formula & symmetry & system & theory & calculated widest DOS gap near the Fermi level E_F [eV] & calculated HOMO-LUMO energy gap ΔE_HL [eV] \\
\hline
Zn2Hg2S3Se & #6 & neutral S vacancy (V(S)) (site 1 of 3), 32-atom simulation cell & GW (G₀W₀@r²SCAN) & 1.995 & 1.995 \\